With HSE06, we obtain for monoclinic MgTl2SiTeSe3 in #8 a ΔH_f of -0.7 eV/atom.
Calculations on SrGaN in P4/nmm with r2SCAN yield a ΔH_f of -0.7 eV/atom.
With r²SCAN+rVV10, we obtain for orthorhombic SrScCuTe3 in #63 a ΔH_f of -1.3 eV/atom.
Calculations on monoclinic Cd4Sn2SeS7 in #6 with PBEsol yield a ΔH_f of -0.5 eV/atom.
Calculations on monoclinic Cd3Hg9S10Se2 in #6 with PBEsol yield a ΔH_f of -0.3 eV/atom.
With HSE06, we obtain for tetragonal Ba4InO in #88 (remark: doubtful: it includes the strain energy of another functional's geometry) a ΔH_f of -1.0 eV/atom.
Calculations on Zr8Cu2FeNi in P422 with HSE06 yield a ΔH_f of 0.0 eV/atom.
Calculations on Ni2SSe3 in C2/m with MACE-MPA-0 (machine-learned potential) (remark: doubtful: it includes the strain energy of another functional's geometry) yield a ΔH_f of -0.2 eV/atom.